DFT results

Pb substituting for Al in AlB2P3 (P3m1) (1 in 4) was studied in DFT (PBE), where its substitution energy equals 3.38 eV.